r2SCAN ΔSCF on r2SCAN+rVV10 geometries predicts that a Hf atom (in C4H13HfN2O; bonded to O and 2 N, and to 2 O of the surface) of the adsorbed product of the step O-Hf(NMe2)3* + H2O → O-Hf(NMe2)2(OH)* + HNMe2 (earlier: Hf(NMe2)4 binds at O-H and loses NMe2 as HNMe2) on hydroxylated monoclinic HfO2(-111), with 2.3 terminal OH and 2.3 bridging OH per nm² (coverage 0.76 per nm²) (remark: its lab check passed, but had no case like this; the product may have lower forms; less sure for a transition metal in a compound) has a Hf 4f7/2 binding energy shift relative to the substrate peak of -0.39 eV, a Hf 4f7/2 CLS in the initial-state approximation, relative to the substrate peak of -0.61 eV and a core-hole screening contribution to the Hf 4f7/2 BE shift relative to the substrate signal of 0.22 eV.